{"formula": "Si(111) with one F on each top Si atom", "case": "etch step (*Si)SiF3 + *Si-F → *Si + *Si + SiF4(g) (SiF4 leaving, with a neighbour's F; once the site has reacted with 2 F2), periodic surface cell, 1.15 nm² in area", "xc": "r2SCAN+rVV10", "remark": "an adsorbed atom starts beneath the surface", "zero-point correction to the activation barrier [eV]": -0.04, "zero-point correction to the reaction energy (to the separated products) [eV]": -0.05}
{"formula": "NH2-terminated α-cristobalite SiO2(101) (4.9 groups per nm²)", "case": "reaction N-H* + SiCl4 → N-SiCl3* + HCl (first ligand exchange), simulation box cross-sectional area: 1.63 nm2", "xc": "r2SCAN+rVV10", "remark": "the surface is metastable, as it has a lower form", "zero-point correction to the activation barrier (from the adsorbed state) [eV]": -0.05, "zero-point correction to the transition-state energy (relative to the separated reactants) [eV]": 0.02, "zero-point correction to the adsorption energy before reaction [eV]": 0.07, "zero-point correction to the reaction energy (from the separated reactants to the separated products) [eV]": -0.14}